{"compound": "monoclinic ZrO2", "system": "nearest-neighbor Nb(Zr)–Sc(Zr) pair, charge -1, spin 1/2, about C1 symmetry, nucleus: Zr with 7 O at 2.04 to 2.29 Å, 3.41 Å from the atom with the most spin", "method": "r2SCAN on HSE06 geometries", "remark": "hardly checked against measurements for such a metal; the isotropic part is numerically unsure by about 3 MHz; the isotropic part lacks core polarization; in a test radical the isotropic part was over 25% off the all-electron value", "isotropic ⁹¹Zr hyperfine coupling a [MHz]": -12.9}
{"compound": "h-BN", "space_group": "P63/mmc", "system": "Mg on B's site next to interstitial H, at the measured lattice, charge +1, C1 but nearly Cs symmetry, local vibrational mode: the only one, mainly a stretch of N-H", "method": "RPBE", "harmonic wavenumber [cm-1]": 3399}
{"compound": "ScF3(100), fivefold site", "system": "reaction Sc(acnac)2* + F* → Sc vacancy + ScF(acnac)2(g) (acnac = 4-iminopent-2-en-2-olate) at a top Sc atom (originally bonded to 5 F), 1.62 nm² cell", "method": "RPBE//r2SCAN+rVV10", "remark": "not checked against measurements; a state may be metastable; includes a rearrangement of the surface; the vacancy's form may be peculiar to r2SCAN+rVV10", "desorption energy of the etch product [eV]": 1.87}
{"compound": "a P vacancy near the interface of pseudomorphic In0.5Ga0.5As on InP(001)", "system": "5.2 Å into the InP from interface 1, at a site bonded to 4 In", "method": "HSE06", "remark": "one site in one model; this method missed its lab check", "effective correlation energy U (charge +2) [eV]": -0.39, "effective correlation energy U (charge +1) [eV]": 1.12, "effective correlation energy U (charge 0) [eV]": -0.19}
{"compound": "layered hexagonal (held flat) AlN with Ga on 16.7% of the cation sites and La on 16.7% of the cation sites", "system": "stress-free, one quasi-random Al32Ga8La8N48 cell", "method": "r2SCAN", "remark": "not checked against measurements", "energy relative to the wurtzite phase [meV per formula unit]": 347.9}
{"compound": "the reaction AlH(CH3)2* → Al(CH3)2* + H* on Al-terminated θ-CuAl2(001) precovered with 6.8 I per nm²", "system": "1.46 nm² cell", "method": "harmonic transition-state theory on rev-vdW-DF2", "remark": "this method missed its lab check on clean surfaces' barriers; the surface itself rearranges; an adsorbed state may be short-lived; the layer rearranges into a higher form than its reference, and a lower one may exist", "log10 of the forward rate constant in s⁻¹ (200 °C)": 5.7, "log10 of the forward rate constant in s⁻¹ (300 °C)": 7.0, "log10 of the forward rate constant in s⁻¹ (400 °C)": 7.9}
{"compound": "uncovered (110) face of tantalum", "system": "surface Ta atom (bonded to 10 Ta, and to F of the adsorbate; 0.1 Å above the adsorbate-free surface's top heavy atom; one of 2 alike) beside reacted HF (split into F (on Ta) and H (on Ta)), coverage 0.81 per nm²", "method": "PBEsol ΔSCF on r2SCAN+rVV10 geometries", "remark": "its lab check passed, but had no case like this; other products may be lower", "core-level Ta 4f7/2 binding energy (from the Fermi level, calibrated to one measured line) [eV]": 22.20, "core-level Ta 4f7/2 binding-energy shift (relative to the substrate's own line) [eV]": 0.63}
{"compound": "α-Al2O3", "space_group": "R-3c", "system": "nearest-neighbor Ga(Al)–Zr(Al) pair, charge +1, atom: Zr with 6 O at 1.99 to 2.14 Å, part of the defect", "method": "r2SCAN", "Bader charge of Zr (ground state) [e]": 2.65}
{"compound": "Si0.5Ge0.5(100)-(2×1), with one H on each dimer atom", "system": "etch step (*Si)GeH3 + *Ge-H → *Si + *Ge + GeH4(g) (GeH4 leaving, with a neighbour's H; once the site has reacted with 2 H2), at the Ge that starts bonded to H at 1.53, H at 1.53, H at 1.54 and Si at 2.40 Å, whose 2.40 Å bond breaks, 1.22 nm² cell", "method": "HSE06-D3(BJ)//r2SCAN+rVV10 with a ωB97M-V cluster correction", "remark": "not checked against measurements; may include the relief of strain in an etched pit; one random arrangement of the alloy", "reaction energy (to the adsorbed products, before desorption) [eV]": 1.46}
{"compound": "elementary step Si3H8* → SiH3SiH2SiH2* + H* on RuSi(110) (CsCl structure, Ru/Si termination) precovered with 7.2 Cl nm⁻²", "system": "0.97 nm² cell", "method": "rev-vdW-DF2", "remark": "not checked against measurements; the surface itself rearranges; the layer rearranges into a higher form than its reference, and a lower one may exist; it may split as it lands", "reaction energy (each species adsorbed separately) [eV]": 0.93}
{"compound": "HF2⁻ cleavage of the Si–H bond of SiH2(NH2)–H in water, a hydrogen-rich nitride or polysilazane cluster model", "system": "3 further explicit waters, etchant at 1 mol/L, associative path", "method": "ωB97M-V/SMD//B3LYP-D4", "remark": "this method missed its lab check; the change with temperature is unreliable; probably overstates the barrier, as another protonated group would leave first", "Gibbs energy barrier at 80 °C (largest rise from the reactants or any minimum reached first) [kJ/mol]": 67.7, "log10 of the Eyring rate per bond in s⁻¹ (80 °C, 1 mol/L of etchant)": 2.9}
{"compound": "wet-etch step in which aqueous OH⁻ breaks the Si-O bond of the SiO2 cluster model Si(OH)F2-OSiH3", "system": "6 further explicit waters, etchant at 1 mol/L, associative path", "method": "ωB97M-V/SMD//B3LYP-D4", "remark": "this method missed its lab check", "Gibbs energy of the product complex relative to the separated reactants (25 °C) [kJ/mol]": -34.9}